Calculated properties

Within DFT-r2SCAN, a neutral vacant In site in ordered In0.5Al0.5Te in No. 140 is found to have a net magnetic moment of the vacancy supercell relative to the pristine supercell of 0.00 μB.
Within r2SCAN+U, a neutral Ti vacancy in La4NiMnTi2O12 in P-1 is found to have a net magnetic moment of the vacancy supercell relative to the pristine supercell of 0.00 μB.
A neutral vacant O site in La9Ni5O19 in No. 42 was studied in DFT-r2SCAN, where its net magnetic moment of the vacancy supercell relative to the pristine supercell equals 0.00 μB.
Within r2SCAN+rVV10, a neutral S vacancy in PtSnS in P213 is found to have a net magnetic moment of the vacancy supercell relative to the pristine supercell of 0.00 μB.
A neutral vacant C site in Ce2Mo2C3 in No. 12 was studied in DFT-r2SCAN, where its net magnetic moment of the vacancy supercell relative to the pristine supercell equals 0.00 μB.
Within r2SCAN+rVV10, a neutral vacant Zn site in SrZn2As2 in No. 164 is found to have a net magnetic moment of the vacancy supercell relative to the pristine supercell of 0.00 μB.
A neutral vacant N site in Zr5BN4 in No. 63 was studied in DFT-r2SCAN, where its net magnetic moment of the vacancy supercell relative to the pristine supercell equals 0.00 μB.
A neutral O vacancy in Ba3Sr4O7 in Immm was studied in DFT-r2SCAN, where its net magnetic moment of the vacancy supercell relative to the pristine supercell equals 1 μB.
Within DFT-r2SCAN, a neutral vacant S site in orthorhombic perovskite calcium zirconium sulfide (remark: unsure) is found to have a net magnetic moment of the vacancy supercell relative to the pristine supercell of 0.00 μB.
Within r2SCAN+rVV10, a neutral vacant Bi site in Bi3SeS3 in No. 11 is found to have a net magnetic moment of the vacancy supercell relative to the pristine supercell of 0.00 μB.
A neutral vacant Se site in AgZn2AlSe4 in No. 121 was studied in DFT-r2SCAN, where its net magnetic moment of the vacancy supercell relative to the pristine supercell equals 0.00 μB.
A neutral vacant O site in cochromite (cobalt chromite) was studied in r2SCAN+U, where its net magnetic moment of the vacancy supercell relative to the pristine supercell equals 0.00 μB.
A neutral Cu vacancy in CuGaTeS in Cc was studied in DFT-r2SCAN, where its net magnetic moment of the vacancy supercell relative to the pristine supercell equals 0.00 μB.
A neutral Pt vacancy in Ca2Pt2Si in C2/c was studied in DFT-r2SCAN, where its net magnetic moment of the vacancy supercell relative to the pristine supercell equals 0.00 μB.
A neutral vacant In site in HgIn2Se3 in No. 12 was studied in r2SCAN+rVV10, where its net magnetic moment of the vacancy supercell relative to the pristine supercell equals 0.00 μB.
A neutral Al vacancy in AlTi4N3 in P63/mmc was studied in DFT-r2SCAN, where its net magnetic moment of the vacancy supercell relative to the pristine supercell equals 0.00 μB.
A neutral vacant O site in cubic BaMoO3 was studied in DFT-r2SCAN, where its net magnetic moment of the vacancy supercell relative to the pristine supercell equals 0.00 μB.
A neutral vacant Ge site in K2GeTe5 in No. 140 was studied in r2SCAN+rVV10, where its net magnetic moment of the vacancy supercell relative to the pristine supercell equals 0.00 μB.
Within r2SCAN+rVV10, a neutral vacant Y site in Y(SH)2Cl in No. 11 (remark: unsure) is found to have a net magnetic moment of the vacancy supercell relative to the pristine supercell of 0.00 μB.
A neutral vacant Se site in Cd3Se2S in No. 9 was studied in r2SCAN+rVV10, where its net magnetic moment of the vacancy supercell relative to the pristine supercell equals 0.00 μB.
A neutral vacant C site in V3GeC in No. 63 was studied in DFT-r2SCAN, where its net magnetic moment of the vacancy supercell relative to the pristine supercell equals 0.00 μB.
A neutral vacant N site in YZr3N4 in No. 12 was studied in DFT-r2SCAN, where its net magnetic moment of the vacancy supercell relative to the pristine supercell equals 0.00 μB.
Within DFT-HSE06, a neutral vacant O site in ordered Mg0.25Zn0.75O in No. 8 is found to have a net magnetic moment of the vacancy supercell relative to the pristine supercell of 0.00 μB.
Within DFT-r2SCAN, a neutral vacant Mn site in MnFe3Al4 in No. 123 is found to have a net magnetic moment of the vacancy supercell relative to the pristine supercell of -1.99 μB.